At the r2SCAN level, a (001) slab of Pd₅Ge (space group C2/m, No. 12) (top layer a half-occupied layer of Pd, then Pd) shows a work function of 4.49 eV.
At the r²SCAN+rVV10 with HSE06 band edges level, the Fe_Cd defect in HgCd₃Te₄ (space group P4̄3m, No. 215) shows a number of unpaired electrons per defect of charge +1 of 5 and a number of unpaired electrons per defect of charge 0 of 4.